First-principles data

HSE12s+SOC gives the (110) surface of PtGaGe (F-43m) (10.5 Å film) (remark: doubtful) a density of states within about 0.2 eV of the Fermi level of 0.318 states/eV per atom.
PBEsol predicts that V3Ru3Ga2 (R3m) has a density of states within about 0.2 eV of the Fermi level of 0.649 states/eV per atom, a shear modulus (Hill average) of 99.39 GPa, a Young's modulus (Hill average) of 262.3 GPa, an elastic constant C11 of 395.4 GPa, an elastic constant C12 of 175.0 GPa and an elastic constant C13 of 156.2 GPa.
BEEF-vdW predicts that the (10-10) surface of Mg6RhAg2 (P-3m1) (8.0 Å film) (remark: doubtful) has a density of states within about 0.2 eV of the Fermi level of 0.487 states/eV per atom.
BEEF-vdW predicts that the (001) surface of Fe3Ni2 (Pmna) (11.3 Å film) has a density of states within about 0.2 eV of the Fermi level of 0.971 states/eV per atom, a spin polarisation near the Fermi level of -66.81 % and a largest spin moment on one atom of 2.749 μB.